First-principles data

Formula & Space group & System & Method & Remark & Isotropic hyperfine coupling constant a_iso for ¹¹⁵In [MHz] & ¹¹⁵In anisotropic HF coupling A_aniso (A∥ = A_iso + 2A_aniso) [MHz] \\
\hline
bixbyite In2O3 & Ia-3 & Mg on In's site next to N on O's site, charge +2, spin 1, on the In site with 6 O at a mean 2.19 Å, about C1 symmetry, nucleus: In with 5 O at 2.07 to 2.19 Å, 3.07 Å from the atom with the most spin & PBEsol on HSE06 geometries & the isotropic part lacks core polarization & -6.10 & 0.70 \\